First-principles data

## Y2Mo3Si4 [P21/c]
DFT (r2SCAN) results
calculated density: 6.36 g/cc
energy relative to the most stable decomposition products: 6 meV/atom
atomisation energy per atom: 5.55 eV atom⁻¹
N(E<sub>F</sub>): 0.32 per eV per atom

## monoclinic LiMgAlSe<sub>3</sub> [Cc, monoclinic], H in an interstitial position
the study of a defect (r2SCAN, against HSE06's band edges) results
defect formation energy (DFE) with E<sub>F</sub> at the center of the band gap, under defect-favoring growth conditions: 1.69 eV

## orthorhombic Y<sub>3</sub>Cu<sub>4</sub>Ge<sub>4</sub> [Immm, orthorhombic]
DFT (r2SCAN) results
shear modulus: 74 GPa
E: 180 GPa

## monoclinic Mg<sub>2</sub>CdS<sub>3</sub> [C2/m, monoclinic]
hybrid DFT (HSE06) results
calculated smallest direct gap: 2.67 eV
calculated band gap including spin-orbit coupling: 2.67 eV

## WC-type ZrS [P-6m2]
r2SCAN+rVV10 results
compression modulus: 151 GPa

## monoclinic RhB<sub>26</sub>N<sub>27</sub> [Cm, monoclinic]
r2SCAN+rVV10 results
magnetic moment per atom: 0.0 Bohr magnetons per atom

## tetragonal ZnBeSe<sub>2</sub> [I-42d, tetragonal], (110) facet
RPBE results
remark: on (110), nearest to Se and Zn
RPBE energy barrier for dissociative chemisorption of H<sub>2</sub>(g): 1.17 eV
RPBE energy of the H<sub>2</sub> dissociation transition state relative to the gas-phase molecule and clean surface: 1.17 eV
E<sub>ads</sub>(dissociated H<sub>2</sub>, adjacent fragments, RPBE): 1.04 eV

## orthorhombic Ti<sub>2</sub>NbGa [Cmcm, orthorhombic], (001) facet
the study of adsorption in HSE06 (starting from r2SCAN's structures) results
DFT-HSE06 adsorption energy of atomic oxygen: -3.201 eV

## tetragonal MnRh<sub>4</sub> [I4/m, tetragonal]
DFT (r2SCAN) results
current spin polarisation (positive for majority spin): 0.00 %
smallest unscreened plasma frequency for any polarisation direction: 3.66 eV
largest plasma energy ħω_p along any direction: 4.13 eV
bulk resistivity times mean free path, ρ<sub>0λ</sub>: 9.6 10⁻¹⁶ Ω m²
ρλ figure of merit along the optimum axis: 7.8 10⁻¹⁶ Ω m²
ρλ along the worst axis: 10.8 10⁻¹⁶ Ω m²

## B19 WIr [Pmma, orthorhombic]
DFT (r2SCAN) results
shear modulus: 195 GPa
E: 496 GPa

## cubic LiTiCoGe [F-43m, cubic], (110) facet, no spin
DFT (r2SCAN) results
γ<sub>surf</sub>: 1.9 J m-2

## triclinic Ca<sub>2</sub>(Se<sub>2</sub>O<sub>5</sub>)(SeO<sub>3</sub>) [P-1, triclinic]
hybrid DFT (HSE06) results
calculated bandgap energy: 4.9 eV

## monoclinic TaS<sub>5</sub> [P2<sub>1</sub>/m, monoclinic], (012) facet
r2SCAN+rVV10 results
workfunction: 4.9 eV

## hexagonal MgAu<sub>2</sub>Ga [P6<sub>3</sub>/mmc, hexagonal], (10-11) facet
DFT (r2SCAN) results
workfunction: 4.0 eV

## B13C2 [R-3m], (0001) surface
DFT (r2SCAN) results
γ<sub>surf</sub>: 2.5 J m-2

## rhombohedral Fe<sub>3</sub>AlC [R-3m, rhombohedral], (11-20) facet
DFT (r2SCAN) results
workfunction: 4.4 eV

## tetragonal CeHoSi [I4/mmm, tetragonal]
r2SCAN+rVV10 results
atomic volume: 24 Å^3/atom

## tetragonal Nb<sub>2</sub>B [I4/mcm, tetragonal]
DFT (r2SCAN) results
calculated density: 7.92 g/cc
energy relative to the most stable decomposition products: 91 meV/atom
atomisation energy per atom: 6.85 eV atom⁻¹
N(E<sub>F</sub>): 0.54 per eV per atom

## orthorhombic Mn<sub>3</sub>Ni [Pmm2, orthorhombic]
DFT (r2SCAN) results
compression modulus: 106 GPa

## cubic LiAlSi [F-43m, cubic]
hybrid DFT (HSE06) results
calculated smallest direct gap: 2.29 eV

## monoclinic Ba<sub>16</sub>Cu<sub>31</sub>InO<sub>32</sub> [C2/m, monoclinic], (10-1) facet
DFT (r2SCAN) results
remark: perhaps lowered by a distortion
γ<sub>surf</sub>: 0.7 J m-2

## tetragonal MgCd<sub>2</sub>Zn<sub>2</sub>S<sub>5</sub> [I-4m2, tetragonal]
DFT (r2SCAN) results
E<sub>f</sub>: -1.0 eV atom⁻¹

## orthorhombic MgP<sub>2</sub> [Pna2<sub>1</sub>, orthorhombic], Ga replacing P
r2SCAN, against HSE06's band edges results
E<sub>C</sub> − E<sub>D</sub>: 1.56 eV
acceptor energy level E<sub>A</sub> measured from the top of the valence band: 1.47 eV
energy separation between the deepest defect level and the nearest band edge: 0.58 eV
defect PL peak position: 1.22 eV
classical barrier for nonradiative carrier capture: 1.48 eV

## Gd3GaN [Pm-3m]
DFT (r2SCAN) results
compression modulus: 88 GPa